rhombohedral CGeV2 (R3m, no. 160), neutral vacant carbon site (Va_{C}), 28 atoms per supercell / TM / N(E) within ~0.4 eV of EF: 0.622 states/eV per atom
monoclinic AlCu4Ti2W(100) (P21/m, no. 11), film thickness 11.6 Å / rev-vdW-DF2 / work function Φ: 3.53 eV
anatase O2Ti (I41/amd, no. 141), bismuth-on-titanium substitution (Bi_{Ti}), sublattice concentration 1/10 / DD-RSH-CAM / theoretical largest energy gap near the Fermi level: 2.152 eV / theoretical energy of the lowest unoccupied state relative to the highest occupied state: 1.498 eV / total magnetic moment per cell: 1 μ_B / maximum site-projected spin moment: 0.174 μ_B; vs measured: undoped O2Ti (anatase, I41/amd): band gap = 3.2 eV (bulk value)
CeCuOTe (P4/nmm), (100) surface, 8.1 Å film / PBEsol+SOC / surface energy per unit area: 0.71 J/m^2
rhombohedral MgO6RhSr2 (R-3, no. 148), sodium-on-strontium substitution (Na_{Sr}), sublattice concentration 1/6 / MACE-MPA-0 (machine-learned potential) (remark: not the ground state) / substitution energy: 4.15 eV
hexagonal PtSnU(10-10) (P-62m, no. 189), film thickness 6.3 Å / BLYP+SOC / work function Φ: 3.13 eV
GaSb (P42/mnm) / CHGNet 0.3.0 (machine-learned potential) (remark: doubtful: it relaxed to a cell whose proportions differ from the given one's by over 8%) / cell volume per atom: 30.9 Å³/atom
trigonal Al2CoCu3Hf2 (P3m1, no. 156), neutral antisite aluminum on the copper sublattice (Al_{Cu}) (next to 3 Al, 1 Co, 3 Cu and 4 Hf), 32 atoms per supercell / optB88-vdW / N(E) within ~0.4 eV of EF: 0.451 states/eV per atom